formula, symmetry, theory, remark, result
BeNi9Ta2, #123, r²SCAN, -, formation energy -0.28 eV atom⁻¹
monoclinic Ga2O3(100) covered by InAs(100), -, r2SCAN+rVV10, -, work of separation 0.606 J m-2; shortest film–substrate distance 2.28 Å; interfacial dipole shift -0.112 eV
KBr(100)/BaAu2O4(112), -, r2SCAN+rVV10 with HSE06 band edges, -, valence-band offset (KBr minus BaAu2O4) -0.599 eV; conduction-band offset (KBr minus BaAu2O4) 1.91 eV
GaSb/In0.5625Ga0.4375As0.6875Sb0.3125 on GaSb(001), -, HSE06 + SOC, -, conduction-band offset (In0.5625Ga0.4375As0.6875Sb0.3125 minus GaSb) -0.713 eV; valence-band offset (GaSb minus In0.5625Ga0.4375As0.6875Sb0.3125) 0.259 eV; computed band gap Eg of GaSb 0.589 eV
CuGaO2(01-12) covered by Cu(111), -, r2SCAN+rVV10, this method failed a lab check: work of separation, work of separation 1.26 J m-2
Ga2GeSe, I-42d, an estimate of the branch point (r2SCAN+rVV10), -, E_CNL − EV 0.22 eV
ZnTe(100) covered by Zr3O(11-23), -, r2SCAN+rVV10, -, shortest film–substrate distance 2.68 Å; interfacial dipole shift 0.0865 eV
Ga4GeO8(001) covered by Ni2Si(001), -, r2SCAN+rVV10, -, shortest film–substrate distance 1.72 Å; interfacial dipole shift -1.17 eV